First-principles data

When PuO2(SO4) (P-1) is calculated with r²SCAN+rVV10, the E_form is -2.13 eV per atom.

We ran r²SCAN+D4 on CuRh2O3(OH) (P21/m) and found that its G-modulus is 48 GPa and its E-modulus is 132 GPa.